{"formula": "RhPd5", "sg": "No. 65", "case": "(010) surface plane, thickness t = 17.4 Å", "xc": "DFT (r2SCAN)", "surface energy σ [J m-2]": 1.69}
{"formula": "MnCo3Pt7Ni5", "sg": "No. 44", "case": "Al_Pt center (site 4 of 7), 14.3% Al doping", "xc": "PBEsol+DMFT", "largest paramagnetic-state d-shell local moment at long times [μ_B]": 3.248, "instantaneous d-shell moment (maximum over sites) [μ_B]": 3.471}
{"formula": "In4AlP4As", "sg": "No. 119", "case": "(100) surface plane, thickness t = 4.1 Å", "xc": "optPBE-vdW", "ionization energy [eV]": 5.34}
{"formula": "Y4FeZn3", "sg": "No. 123", "case": "Ga_Zn center (14-fold site), 1 out of 12", "xc": "DFT (PBEsol)", "substitutional energy [eV]": -0.64}
{"formula": "tetragonal SrTiO3", "case": "K_Sr center, 1 out of 8", "xc": "r2SCAN+rVV10", "remark": "doubtful: the moment doesn't fit the electron count, so bands are partly filled on this k-mesh", "total magnetization of the cell [μ_B]": 0.567, "largest atomic spin magnetic moment [μ_B]": 0.036}
{"formula": "Hf3Pd2In3", "sg": "No. 189", "xc": "TASK", "near-Fermi-level density of states (DOS, window half-width ≈ 0.2 eV) [states/eV per atom]": 0.544}
{"formula": "LaNi2Zn5", "case": "(010) surface slab, thickness: approx. 7 Å, indexing: ordered cell", "xc": "hybrid DFT (HSE06)", "near-Fermi-level density of states (DOS, window half-width ≈ 0.2 eV) [states/eV per atom]": 0.451}
{"formula": "Ni7Ag2", "sg": "P-31m", "case": "neutral Ni vacancy (next to 6 Ag and 6 Ni), 27-atom cell, Ni-rich", "xc": "DFT-LDA", "remark": "doubtful: it includes the strain energy of another functional's geometry", "formation energy [eV]": 1.03}
{"formula": "MnCo", "sg": "No. 51", "case": "(100) surface plane, thickness t = 7.8 Å", "xc": "hybrid DFT (HSE06)", "remark": "doubtful: it includes the strain energy of another functional's geometry", "surface energy σ [J m-2]": 3.30}
{"formula": "YGa6", "sg": "No. 125", "xc": "hybrid DFT (HSE06)", "near-Fermi-level density of states (DOS, window half-width ≈ 0.4 eV) [states/eV per atom]": 0.131}
{"formula": "Ca2Au3Zn4Al", "sg": "No. 115", "case": "V_Zn⁰ center (site 3 of 3), 30-atom supercell", "xc": "optB88-vdW", "near-Fermi-level density of states (DOS, window half-width ≈ 0.4 eV) [states/eV per atom]": 0.417}
{"formula": "O1-NiO2", "sg": "No. 164", "case": "Pd_Ni center, 1 out of 18", "xc": "r2SCAN+D3(BJ)", "a [Å]": 2.789, "unit cell dimension c [Å]": 4.385, "average nearest-neighbor distance at the 6-coordinate dopant site [Å]": 1.968, "change in average atomic volume [%]": 0.957}
{"formula": "CuAuSn8", "sg": "No. 21", "xc": "BEEF-vdW", "near-Fermi-level density of states (DOS, window half-width ≈ 0.4 eV) [states/eV per atom]": 0.449}
{"formula": "HfPtS3Se", "sg": "No. 6", "xc": "DFT-LDA", "remark": "doubtful", "directional harmonic mean hole mass ⟨1/mh*⟩⁻¹ [mₑ]": 1.102}
{"formula": "U2Ir2Sn", "sg": "No. 127", "case": "(100) surface plane, thickness t = 3.8 Å", "xc": "DFT (PBEsol)", "mean NN distance [Å]": 2.645, "film thickness (nucleus to nucleus) [Å]": 2.052, "shortest nearest-neighbor distance [Å]": 2.611}
{"formula": "GaPbIO6", "sg": "No. 149", "case": "(11-20) surface plane, thickness t = 7.8 Å", "xc": "DFT (PBEsol)", "EA [eV]": 5.48}